Q: What does LAK on r²SCAN geometries give for an In atom (bonded to 5 O; 3.87 Å from the defect) at interstitial H (charge -1; as a hydroxyl; nearest metals Zn at 2.4 Å, Ga at 2.5 Å, In at 2.6 Å, In at 2.7 Å and Zn at 3.0 Å) in non-crystalline InGaZnO$_{4}$ formed by cooling at 3 kelvin per picosecond (remark: such values missed their lab check, which had only other elements; a learned potential made the glass; it may ionize in a larger cell; metals trap two of the electrons, and in HSE06 such forms are almost never as stable as charge +1; includes a lasting rearrangement of the glass)?
A: The ¹¹⁵In nuclear quadrupole coupling constant (C_Q) is 307 MHz.